Li₂SiS₃ [No. 36], element: Li, temperature: 700, vacancies: 2 | PET-MAD, by classical dynamics | log10 of the Li tracer diffusion coefficient (or its upper bound) at 700 K with 2% Li vacancies, from MD with a universal interatomic potential -5.97 cm²/s | log10 partial ionic conductivity of lithium at 700 K with 2% of Li sites unoccupied (MD with a universal ML force field, value or upper bound) -1.17 S/cm